First-principles data

In3B3P5As [P3m1, #156], Ge_In (site 2 of 3), 1 in 9 / TM (remark: doubtful: it includes the strain energy of another functional's geometry) / energy of substitution: 0.07 eV
La2ScPd4Sb3 [C222, #21], Y_La, 1 in 6 / HSE06 / energy of substitution: 0.46 eV
Ta10Ga6N [P-31m], Cd substituting for Ga, 1 in 12 / LDA (remark: doubtful: it includes the strain energy of another functional's geometry) / energy of substitution: 2.17 eV
In2Ga2BAs5 [I-4m2, #119], Bi_As (next to 4 Ga), 1 in 25 / OFR2 (remark: doubtful: it includes the strain energy of another functional's geometry) / energy of substitution: 1.20 eV
Sc2GaAl3N6 [P4mm, #99], Ca_Sc (site 1 of 2), 1 in 8 / optB86b-vdW (remark: doubtful: it includes the strain energy of another functional's geometry) / energy of substitution: 3.98 eV
ordered NbAs0.5P0.5 [Pc, #7], Ta_Nb (next to 1 As and 5 P), 1 in 16 / PBEsol / energy of substitution: 0.18 eV
SrSnGeO5 [C2/c, #15], Si_Sn, 1 in 4 / r2SCAN / energy of substitution: -2.22 eV
post-perovskite calcium iridate, Cl_O (4-fold site), 1 in 18 / rVV10 (remark: doubtful: it includes the strain energy of another functional's geometry) / energy of substitution: 2.74 eV
ZrNi2Si2 [I4/mmm, #139], Ag_Ni, 1 in 10 / LDA (remark: doubtful: it includes the strain energy of another functional's geometry) / energy of substitution: 1.95 eV
Al4NP3 [Amm2, #38], Zn_Al (next to 4 P), 1 in 24 / PBEsol / energy of substitution: 1.43 eV
SrSnS3 [R-3, #148], substitutional vanadium impurity at the Sn site, 1 in 6 / PBEsol / energy of substitution: -0.84 eV
Sr2AuGa4Ge3 [P-4m2], Hg substituting for Au, 1 in 4 / PBEsol+D3(BJ) (remark: doubtful: it includes the strain energy of another functional's geometry) / energy of substitution: 0.49 eV
SnGe2SiSe8 [P2, #3], Ga_Ge (site 2 of 2), 1 in 8 / r2SCAN / energy of substitution: 0.13 eV
CsCl-type iron monosilicide, Ge_Fe, 1 in 16 / LDA (remark: doubtful: it includes the strain energy of another functional's geometry) / energy of substitution: 5.38 eV
PtCoO2 [R-3m, #166], Be_Pt, 1 in 7 / PBEsol / energy of substitution: -0.91 eV
MgPd7Te2 [Fmmm, #69], S_Te, 1 in 6 / SevenNet-0 (machine-learned potential) / energy of substitution: 0.38 eV